Computed values

| Compound | Case | Theory | Remark | Segregation energy from a substitutional site in bulk Mo (negative if bound) (most stable site) [eV] |
|---|---|---|---|---|
| Zn impurity at the Σ9 (114)[1-10] symmetric tilt grain boundary in body-centered cubic Mo | areal solute density 1/0.84 nm⁻² | DFT-r2SCAN | this method missed its lab check | -0.73 |